Calculated properties

When a (11-20)-oriented RbKAg2Te2 surface [P-3m1] (thickness t = 9.5 Å) is calculated with MACE-MPA-0 (machine-learned potential), the surface energy is 0.29 J/m2.
We ran r2SCAN meta-GGA on a (11-20)-oriented Cd2Hg2STe3 surface [R3m] (thickness t = 11.2 Å) and found that its surface energy is 0.17 J/m2.